First-principles data

## BiSnTi4N2 (space group P-6m2), neutral Bi vacancy (VBi), relative to the pure elements, supercell of 32 atoms
r2SCAN+rVV10 results
remark: doubtful
defect formation energy: 0.70 eV

## Sr2Zn4GaSn3 (space group P-4m2), neutral Sr vacancy, 30-atom cell
HSE06 results
DOS near EF (about ±0.4 eV): 0.257 states/eV per atom